First-principles data

## tantalum hemicarbide in P-3m1, Ti dissolved, rich limits from the elemental reference phases or the onset of spontaneous vacancy formation, neglecting secondary compound phases
optB86b-vdW on r2SCAN geometries results
remark: not checked against measurements; a lower, disordered structure isn't counted; this route is in doubt
Q<sub>int</sub> (equilibrium, Ta-rich, from the most stable site): 8.93 eV
Q<sub>int</sub> (equilibrium, C-rich, from the most stable site): 9.92 eV

## Nb<sub>4</sub>N<sub>3</sub> in I4/mmm, Mg dissolved, rich limits from the elemental reference phases or the onset of spontaneous vacancy formation, neglecting secondary compound phases
RPBE on r2SCAN geometries results
remark: not checked against measurements
Q<sub>int</sub> (equilibrium, Nb-rich, from the most stable site): 8.81 eV
Q<sub>int</sub> (equilibrium, N-rich, from the most stable site): 10.18 eV